DFT results

At the hybrid DFT (HSE06) level, free-standing 2H-MoS2 monolayer containing Fe_Mo beside V_S (remark: such sites, shapes and spins missed their lab check) shows a shortest Fe–S interatomic distance at charge +1 of 2.25 Å, a Bader charge of the Fe atom in charge state +1 of 0.86 e, an overall spin moment when the charge is 0 of 2 μB, a shortest Fe–S interatomic distance at charge 0 of 2.25 Å, a Bader charge of the Fe atom in charge state 0 of 0.87 e and a shortest Fe–S interatomic distance at charge -1 of 2.24 Å.
According to hybrid DFT (HSE06), a Fe_i center in 2H-tungsten disulfide has a distance between Fe and its nearest neighbor S in the +2 charge state of 2.44 Å, a distance between Fe and its nearest neighbor S in the +1 charge state of 2.17 Å and a distance between Fe and its nearest neighbor S in the 0 charge state of 2.16 Å.
According to hybrid DFT (HSE06), interstitial Fe in wurtzite CdS [P63mc] has a distance between Fe and its nearest neighbor S in the +2 charge state of 2.29 Å and a distance between Fe and its nearest neighbor S in the +1 charge state of 2.27 Å.